Computed values

Within rev-vdW-DF2//r²SCAN+rVV10, the reaction [C8H17O3P]H* + Ru(EtCp)2 → [C8H17O3P]Ru(EtCp)* + EtCpH (Ru(EtCp)2 = bis(ethylcyclopentadienyl)ruthenium) at a full inhibitor layer of octylphosphonic acid (bound by OctPO3H2 → PC8H18O3* + ½ H2; 5.0 per nm²) on clean TiN(100) surface (slab cell with a surface area of 1.78 nm²) (remark: not checked against measurements; from a constrained structure, not a true saddle) is found to have a transition-state energy (relative to the separated reactants) of 8.04 eV.

The reaction O-H* + Co(iPr-amd)2 → O-Co(iPr-amd)* + HiPr-amd (Co(iPr-amd)2 = bis(N,N'-diisopropylacetamidinato)cobalt) on amorphous SiO2 surface with an OH density of 4.1 nm⁻² (A = 1.45 nm², P = 10 Pa) was studied in transition-state theory on r²SCAN+rVV10 (remark: this method missed its lab check on sticking probabilities; from a constrained structure, not a true saddle; its electronic state is in doubt; one patch of a glass that a learned potential made; the slab has a lower form; with estimated vibrations), where its log10 of the net rate per site in s⁻¹, ignoring competing reactions (150 °C) equals 1.6, its log10 of the net rate per site in s⁻¹, ignoring competing reactions (250 °C) equals 1.0, its log10 of the net rate per site in s⁻¹, ignoring competing reactions (350 °C) equals -0.3 and its log10 of the net rate per site in s⁻¹, ignoring competing reactions (450 °C) equals -1.3.

MoO2Cl2 adsorbed on a full inhibitor layer of butanethiol (bound by BuSH + F* → C4H9S* + HF; 4.2 per nm²), less one molecule per cell, on amorphous HfO2 surface with 6.7 F atoms per nm² (slab cell with a surface area of 1.19 nm²) was studied in transition-state theory on r²SCAN+rVV10 (remark: not checked against measurements; one patch of a glass that a learned potential made; the slab has a lower form; with estimated vibrations), where its Arrhenius activation energy of molecular desorption (400 °C) equals 1.04 eV, its log10 of the prefactor of molecular desorption in s⁻¹ (400 °C) equals 18.0, its log10 of the rate constant of molecular desorption in s⁻¹ (250 °C) equals 7.9, its log10 of the rate constant of molecular desorption in s⁻¹ (400 °C) equals 10.2 and its log10 of the rate constant of molecular desorption in s⁻¹ (550 °C) equals 11.6.

Within transition-state theory on optB88-vdW//r²SCAN+rVV10, the reaction C3H4F3S* → C3H4F3* + S* at a full inhibitor layer of CF3C2H4SH (bound by CF3C2H4SH → C3H4SF3* + ½ H2; 6.1 per nm²) on clean tungsten (110) surface (slab cell with a surface area of 1.48 nm²) (remark: r2SCAN+rVV10 missed its lab check on layers' densities and losses; the loss may only thin the layer; the product can fall back, so it assumes a further step that takes 1 s; the products may lie far above their lowest places; the top and products are at different molecules of the layer; with estimated vibrations) is found to have a log10 of the net rate per site in s⁻¹, ignoring competing reactions (150 °C) of 4.6, a log10 of the net rate per site in s⁻¹, ignoring competing reactions (250 °C) of 3.6, a log10 of the net rate per site in s⁻¹, ignoring competing reactions (350 °C) of 3.0 and a log10 of the net rate per site in s⁻¹, ignoring competing reactions (450 °C) of 2.5.

The reaction Ru(tmm)(CO)3 → C7H5O3Ru* + H* (by C-H scission; Ru(tmm)(CO)3 = tricarbonyl(trimethylenemethane)ruthenium) at a full inhibitor layer of FC6H4NH2 (bound by FC6H4NH2 → C6H5NF* + ½ H2; 2.5 per nm²) on clean ruthenium (0001) surface (A = 1.57 nm², P = 10 Pa) was studied in transition-state theory on r²SCAN+rVV10 (remark: not checked against measurements; assumes that the H is carried off; from a constrained structure, not a true saddle; the top may be a constrained point on the way into the layer; with estimated vibrations), where its log10 of the net rate per site in s⁻¹, ignoring competing reactions (150 °C) equals -10.6, its log10 of the net rate per site in s⁻¹, ignoring competing reactions (250 °C) equals -8.8 and its log10 of the net rate per site in s⁻¹, ignoring competing reactions (350 °C) equals -7.6.